Computed values

| compound | space group | system | measured | functional | remark | result |
|---|---|---|---|---|---|---|
| CoCO3 | R-3c | neutral carbon vacancy defect (VC), relative to the pure elements, supercell of 40 atoms | - | DFT (PBE) | doubtful | formation energy 3.85 eV |
| Y2ClF | - | sheet | - | DFT (PBEsol) | - | work function 3.93 eV |
| Ge3C | P3m1 | indium substitutional on germanium (InGe) (next to 4 Ge), 1 out of 27 | - | DFT (PBEsol) | - | density of states within about 0.4 eV of the Fermi level 0.229 states/eV per atom |
| TiMo3CN | Imm2 | - | - | DFT (PBE) | - | lattice constant a 4.260 Å; lattice constant b 4.280 Å; lattice constant c 8.068 Å; density 8.167 g/cm³; mean distance to the nearest neighbour 2.082 Å; shortest distance between two atoms 2.056 Å |
| Cd6TeS3Se2 | Cm | - | - | PBE+D3(BJ) | - | formation energy -0.57 eV/atom |
| hexagonal LiZnSb(10-10) | P63mc | d_slab = 11.6 Å | - | SCAN | - | calculated band gap 0.32 eV |
| rock-salt TlBr(001) | Fm-3m | d_slab = 16.9 Å | - | optB88-vdW | - | ionization energy 5.53 eV |
| monoclinic In2Ge2O7(110) | - | d_slab = 5.3 Å | - | optB86b-vdW | doubtful: it includes the strain energy of another functional's geometry | surface energy 1.11 J/m2 |
| Si2CGe | Cm | - | - | r2SCAN meta-GGA | - | density of states within about 0.4 eV of the Fermi level 0.096 states/eV per atom |
| t-LaVO4(100) | - | d_slab = 11.3 Å | - | r2SCAN meta-GGA | - | electron affinity 4.11 eV |
| Hf2ZrC3 | P-3m1 | - | - | DFT (PBE) | - | volume 12.7 Å³/atom |
| BiSb3Se4Te2 | Pm | sheet, 1-layer slab | - | PBE+D3(BJ) | - | calculated band gap 0.89 eV |
| WNb2 | P-3m1 | tantalum substitutional on tungsten (TaW), +1% biaxial strain in the (0001) plane (cubic {111}), 1 in 9 substituted | - | PET-OMat-S (machine-learned potential) | - | substitution energy 0.03 eV |
| TaNbC2 | R-3m | (11-20) surface, 4.7 Å film | - | r2SCAN meta-GGA | - | mean distance to the nearest neighbour 2.169 Å; distance between the film's outermost nuclei 3.170 Å; shortest distance between two atoms 2.114 Å |
| TiTaGe2Si2 | C2 | (100) surface, 6.4 Å film | - | DFT (PBEsol) | - | surface energy 1.96 J/m2 |
| Ga3NAs2(11-20) | P3m1 | d_slab = 5.6 Å | - | DFT (PBE) | - | calculated band gap 0.63 eV |
| GeSi3 | R-3 | - | - | r2SCAN meta-GGA | - | calculated band gap 0.00 eV |
| Sc2SeTe2 | - | neutral tellurium vacancy defect (VTe) in a sheet, cell size N_atoms = 35 | - | DFT (PBE) | doubtful | net spin moment of the cell 0.498 μB; largest spin moment on one atom 0.051 μB |
| epsilon-TaN(10-10) | P-62m | d_slab = 12.0 Å | TaN (phase not stated): work function 4.3 eV (film, approximate, gate metal) | DFT (PBEsol) | - | work function 4.45 eV |
| CsTeSeO6 | Imma | neutral cesium vacancy defect (VCs), cell size N_atoms = 36 | - | DFT (PBE) | - | density of states within about 0.4 eV of the Fermi level 0.102 states/eV per atom |
| Ag2In3(0001) | P-3m1 | d_slab = 11.7 Å | - | DFT (PBEsol) | - | surface energy 0.56 J/m2 |
| GaAl2Sb3 | Imm2 | - | - | DFT-LDA | - | calculated smallest direct gap 0.800 eV |
| CaF2-type PtAl2(111) | - | d_slab = 10.2 Å | - | PW91 | doubtful: it includes the strain energy of another functional's geometry | surface energy 1.16 J/m2 |
| zinc-blende GaN | F-43m | (110) surface, 11.3 Å film | bulk GaN (zincblende, F-43m): band gap 3.3 eV (0 K) | GLLB-SC | - | calculated smallest direct gap 2.963 eV |